First-principles data

monoclinic hafnium oxide, defect pair of substitutional W on the Hf site and substitutional Ca on the Hf site, charge -2, spin 1, about C1 symmetry, nucleus: Hf with 7 O at 2.04 to 2.24 Å, 3.4 Å from the atom with the most spin by r2SCAN on HSE06 geometries (remark: hardly checked against measurements for such a metal; the isotropic part lacks core polarization) -> ¹⁷⁷Hf isotropic hyperfine parameter a$_{iso}$ 7.92 MHz, ¹⁷⁷Hf dipolar HFC A$_{dip}$ (A∥ = A$_{iso}$ + 2A_dip) 0.21 MHz